Simulation summary

Sr2Ga2Se5 (Ima2) by mBEEF (remark: doubtful: it includes the strain energy of another functional's geometry) → formation enthalpy -1.23 eV atom⁻¹
K2HfTaO6 (P4/mmm), P4/mmm order with 33% unlike pairs by PET-OMAD-S (machine-learned potential) → energy relative to the Fm-3m ordering 16.80 meV atom⁻¹
TiWAlC (P-3m1) by DFT-LDA → formation enthalpy -0.46 eV atom⁻¹
TiPd2 (I4/mmm) by TASK → computed VBM–CBM gap 0.00 eV
GaS (Pnnm) by DFT (PBEsol) → computed VBM–CBM gap 2.02 eV; vs expt.: GaS (P63/mmc): band gap = 2.5 eV
GeCl2Br2 (C2/c), at 4.5 GPa by DD-RSH-CAM → computed direct band gap 5.750 eV
Pb7S3Se3Te (R3m), +2% biaxial strain in the (0001) plane, other dimensions held by SevenNet-0 (machine-learned potential) → strain-induced change in total energy 6.681 meV atom⁻¹, average in-plane stress (tensile positive) 1.738 GPa
Sr3In2O4Te2 (R-3m), at 1.5 GPa by rVV10 → computed VBM–CBM gap 0.00 eV